Calculations on C<sub>5</sub>H<sub>9</sub>NO<sub>6</sub>S (space group P-1, No. 2) with r²SCAN+D3(BJ) (remark: doubtful) yield an electron effective mass of 4.33 m_e. Calculations on Sn4Si3Ge (space group P3m1) (+1.5% biaxial strain in the (0001) plane) with r²SCAN yield an energy relative to the unstrained cell of 5.358 meV/atom and a mean in-plane stress, positive in tension of 2.096 GPa.